First-principles data

Sc3ZnGa2 (P-3m1), Pb substituting for Ga (site 2 of 3), 1 in 12 by PET-OMat-S (machine-learned potential) -> substitution energy 0.81 eV